Computed values

[r²SCAN] MgPd9Bi2 in P4/mmm, tetragonal: elastic stiffness C11 = 198 GPa, elastic stiffness C12 = 119 GPa, elastic stiffness C13 = 119 GPa, elastic stiffness C33 = 186 GPa, elastic stiffness C44 = 61.6 GPa, elastic stiffness C66 = 60.0 GPa